Calculated properties

Within r2SCAN, Ag2BeSnS4 (213) (space group I-4) (remark: may be polar) is found to have a surface energy of 0.6 J/m². DyPdAuSi2 (213) (space group I-4m2) was studied in r2SCAN, where its surface energy equals 1.4 J/m².